Computed values

With rev-vdW-DF2, we obtain for the band of the symmetric N-H stretch of weakly hydrogen-bonded NH2 bonded to Si (one mode per cell) at the reacting site before the step N-H* + SiMe3(NMe2) → N-SiMe3* + HNMe2 on amorphous Si3N4 with 4.3 NH2/nm² and 4.3 NH/nm² (in-plane cell area of 1.2 nm²) (remark: not checked against measurements; one small patch, and a learned potential made the glass) an IR intensity per cell from the dynamic dipole normal to the surface of 3.0 km/mol. Calculations on an In atom (bonded to 5 O; 3.02 Å from the defect) at interstitial H (charge +1; as a hydroxyl; nearest metals Ga at 2.7 Å, In at 2.7 Å, In at 2.8 Å, In at 2.9 Å and In at 3.0 Å) in amorphous In-Ga-Zn-O (In:Ga:Zn = 4:1:1) with HSE06 on r2SCAN geometries (remark: such values missed their lab check, which had only other elements; a learned potential made the glass; includes a lasting rearrangement of the glass) yield a QCC C_Q for In-115 of 235 MHz. With B3LYP-D4/C-PCM, we obtain for the second intermediate of Sc–O bond scission in ScCl2(H2O)–OSc(OH)2(H2O) (Sc2O3 cluster model) by aqueous H2O2 with an unbroken O–O bond (3 further explicit waters, etchant at 1 mol/L, a path on which the metal first binds the new group; at this point: with the bond whole and a new group other than water on the metal) a Sc–O distance to the leaving group of 2.121 Å. Calculations on the reaction iPr-amd* → CH3CH(CH3)NCCH3* + CH3CH(CH3)N* on Al-terminated NiAl(100) (iPr-amd: N,N'-diisopropylacetamidinate) with optB88-vdW//rev-vdW-DF2 (remark: the same calculation in rev-vdW-DF2 missed its lab check) yield a reaction barrier measured from the adsorbed reactant of 0.13 eV. Calculations on the (Na_Mg + N_O) complex in rock-salt magnesia (charge +1, spin 1/2, about Cs symmetry, nucleus: O with 6 Mg at 2.09 to 2.17 Å, 2.7 Å from the atom with the most spin, mean of 2 alike) with r2SCAN on HSE06 geometries (remark: this charge is never the stable one; in a test radical the isotropic part was over 25% off the all-electron value) yield a ¹⁷O Fermi contact term of -6.23 MHz and a ¹⁷O dipolar hyperfine coupling T (A∥ = a_iso + 2T) of -5.64 MHz. Calculations on an In atom (bonded to 5 O; to 6 O without the defect; 2.58 Å from the defect) at an O vacancy holding two H (charge 0; as two H on metals; the missing O was bonded to 4 In; nearest metals In at 2.2 Å, In at 2.3 Å, In at 2.4 Å, In at 2.8 Å and Zn at 3.0 Å) in amorphous In-Ga-Zn-O (In:Ga:Zn = 2:1:3) with DFT-r2SCAN (remark: such values missed their lab check, which had only other elements; a learned potential made the glass; the sign means little, as η is near 1) yield a QCC C_Q for In-115 of -198 MHz and a η_Q of 0.93. Calculations on antisite disorder in Al3Zr4 (P6/mmm, hexagonal) (S_LRO = 0.75, versus 1 for the ordered crystal and 0 for random site occupancy) with LDA on PBEsol geometries yield a density of states at the Fermi level of 0.76 states/(eV atom) and a per-atom energy increase over the pristine crystal of 0.137 eV atom⁻¹. With r2SCAN on HSE06 geometries, we obtain for the (W_Hf + Ba_Hf) complex in baddeleyite-type hafnium dioxide (charge -1, spin 1/2, about C1 symmetry, nucleus: Hf with 7 O at 2.06 to 2.19 Å, 3.24 Å from the atom with the most spin) (remark: hardly checked against measurements for such a metal; the isotropic part lacks core polarization) a ¹⁷⁷Hf isotropic hyperfine parameter a_iso of 35.8 MHz and an axial part (A∥ − A_iso)/2 of the ¹⁷⁷Hf hyperfine tensor of 1.16 MHz. With DFT-r2SCAN, we obtain for an added sulfur atom in amorphous Ta4N5 (avg. across cells) (remark: not checked against measurements; leaves out a cell with no converged saddle; a learned potential made the glass) a zero-point correction to the activation energy of permeation (from triplet S2 gas) of 0.03 eV. With r2SCAN ΔSCF, we obtain for the (Zn_Al + Cl_O) complex in α-aluminium oxide (R-3c, rhombohedral) (charge 0, atom: Zn with 5 O at 1.86 to 2.41 Å and 1 Cl at 2.35 Å, part of the defect) (remark: such values missed their lab check, which had only other elements) a ΔE_B(Zn 2p) relative to Zn_Al (q = -1) of 0.88 eV, a Zn 2p initial-state CLS vs. Zn_Al (q = -1) of 1.09 eV and a final-state screening term in ΔE_B(Zn 2p) relative to Zn_Al(q = -1) of -0.21 eV. With DFT-r2SCAN, we obtain for an N vacancy plus H close to the interface between Al2O3 and the (0001) face of GaN (4.1 Å deep in GaN, interface 1, Ga-face (0001) GaN/Al2O3) (remark: one site in one model; not checked against measurements) an energy released on binding a free H atom, with the defect in charge state +1 both before and after of 1.53 eV, an energy released on binding a free H atom, with the defect in charge state 0 both before and after of 2.40 eV and an energy cost of removing the bound H as a free atom with E_F at the conduction band edge of GaN of 2.40 eV. With rev-vdW-DF2, we obtain for the band of the bend of OH bonded to Hf (mixed with the torsion of OH bonded to Hf; one mode per cell) at the reacting site after the step O-HfBr3* + H2O → O-HfBr2(OH)* + HBr (earlier: HfBr4 binds at O-H and loses Br as HBr) on α-cristobalite SiO2(101) with 4.9 single silanols per nm² (1.6 nm² cell) (remark: such values missed their lab check in r2SCAN+rVV10; the product may have lower forms; less sure, as it couples to atoms that were held) a vibrational frequency in the harmonic approximation of 564 cm^-1. With DFT-HSE06, we obtain for Mn_Hf in hafnium orthosilicate (I4_1/amd, tetragonal) (charge 0, spin 3/2, about C2v symmetry, nucleus: O with 1 Si at 1.64 Å, 1 Mn at 2.10 Å and 1 Hf at 2.27 Å, 2.1 Å from the atom with the most spin, mean of 2 alike) a local p-channel spin population (PAW-sphere projection) of -0.009 electrons. With DFT-HSE06, we obtain for N substituting for O together with added F near the amorphous SiO2/amorphous InGaZnO4 interface (structural model 2) (in the amorphous InGaZnO4, 3.5 Å away from interface 1) (remark: one site in one model; its depth differs with its charge) a highest Hirshfeld atomic spin density, on N, q = -1 of 0.77 μ_B. Calculations on SiH3 on Co/Si-terminated CoSi(100) in the presence of preadsorbed silicon (13.7 × 10¹⁴ atoms/cm²) (in-plane cell area 1.17 nm²) with optB88-vdW//rev-vdW-DF2 (remark: the same calculation in rev-vdW-DF2 missed its lab check on clean surfaces) yield a reaction energy of formation from gaseous SiH4 and gaseous H2 of -0.82 eV and an E_ads − E_ads(clean surface), positive if weaker of 0.20 eV. With binary-encounter-Bethe (BEB) theory on G0W0 levels//ωB97X-D3(BJ), we obtain for gaseous HfCl3 (name: hafnium trichloride) (remark: not checked against measurements) a maximum of the total ionization cross section σ_ion(E) for electron collisions of 14.5 Å² and an incident electron energy at maximum ionization cross section of 67 eV. Calculations on the first transition state in the aqueous cleavage of the Si-O bond of SiF3-OSiH3 (a cluster model of SiO2) by NH2OH (by its O) (3 further explicit waters, etchant at 1 mol/L, associative path; at this point: Si-O forms) with B3LYP-D4/C-PCM yield a Si–O distance to the leaving group of 1.603 Å, a magnitude of the imaginary wavenumber of 128 cm^-1, an incipient Si–O bond length of 2.226 Å and an angle between the incoming and leaving groups at the reaction center of 84 deg. Calculations on an In atom (bonded to 5 O; 3.45 Å from the defect) at an O vacancy (charge 0; the missing O was bonded to 3 Ga; nearest metals Ga at 1.5 Å, Ga at 1.6 Å, Ga at 2.3 Å, In at 3.5 Å and Ga at 3.7 Å) in amorphous In-Ga oxide (In:Ga = 1:5) with LAK on r2SCAN geometries (remark: such values missed their lab check, which had only other elements; a learned potential made the glass) yield a QCC C_Q for In-115 of 231 MHz. With DFT-PBEsol, we obtain for the A step (close-packed, with a square microfacet) on the Ti-ended (111) surface of titanium mononitride (Fm-3m, cubic) (monolayer-high step from the (113) vicinal, 4.3 Å wide terraces, unreconstructed, second-lowest-energy termination (PBEsol, μ midway between pure-element limits), nitrogen-rich by 0.33 atoms per period vs crystal and terraces, least-coordinated Ti has 3 neighbours) (remark: the same calculation in r2SCAN+rVV10 missed its lab check; the unreconstructed terrace may be unstable against steps) an E_step per period (μ halfway between the pure-element limits) of -396 meV, a step line energy at the midpoint of the chemical potential range bounded by the pure elements of -133.1 meV/Å, a step formation energy per period in the Ti-rich limit (μ_Ti of pure Ti) of 251 meV and a step formation energy per period in the N-rich limit (μ_N of pure N) of -1044 meV. With ωB97M-V/SMD//B3LYP-D4, we obtain for the aqueous cleavage of the Si-H bond of Si(OSiH3)2(SiH3)-H (a cluster model of silicon's native oxide) by HF2⁻ (3 further explicit waters, etchant at 1 mol/L, associative path) (remark: this method missed its lab check) a Gibbs energy of activation for TS1 measured from the separated reactants (Si-F formation and H transfer, 25 °C) of 46.5 kJ mol⁻¹, a relative Gibbs energy of the intermediate adduct (25 °C, separated reactants taken as zero) of 31.1 kJ mol⁻¹ and a free energy of the second transition state (Si–H bond breaking and hydrogen transfer) with respect to the isolated reactants at 25 °C of 58.4 kJ mol⁻¹. With LAK on r2SCAN geometries, we obtain for a Ga atom (bonded to 4 O at 1.79 to 1.95 Å) in amorphous In-Ga-Zn-O (In:Ga:Zn = 2:3:1) (pristine structure from quench run 8) (remark: such values missed their lab check; a learned potential made the glass) a nuclear quadrupole coupling constant C_Q of ⁷¹Ga of -30.0 MHz. Calculations on one H sitting in an O vacancy of amorphous In-Ti oxide having In:Ti = 5:1 (no. of sampled sites that can trap electrons: 11, Fermi level position: CBM) with DFT-r2SCAN (remark: a learned potential made the glass; not checked against measurements; single trapped electrons weren't searched, and may be lower in hybrids) yield a fraction of sites with stable charge state +1 of 100 %. Calculations on Cd on Ga's site next to Si on Ga's site in wurtzite GaN (P63mc) (charge +1, spin 1/2, about C1 symmetry, nucleus: Ga with 4 N at 1.92 to 1.99 Å, 1.95 Å from the atom with the most spin) with PBEsol on HSE06 geometries yield an e²qQ/h for ⁶⁹Ga of -14.1 MHz and a spin density integrated over the atom's Voronoi cell of 0.000 electrons. Calculations on the aqueous cleavage of the Ga-O bond of Ga(OH)2(H2O)-OGa(OH)2(H2O) (a cluster model of Ga2O3) by HF2⁻ (3 further explicit waters, etchant at 1 mol/L, a path on which the metal first binds the new group) with PBE0-D3(BJ)/SMD//B3LYP-D4 (remark: this method missed its lab check; the change with temperature is unreliable; the metal has fewer neighbors than in many solids, so may react far more easily than its film; the metal may hold too few waters; ωB97M-V's barriers on metals are below measured ones; forms with a further bridge, which can be much lower, were left out) yield a log10 of the Eyring rate constant per bond (s⁻¹) at 80 °C and 1 M etchant of 9.1.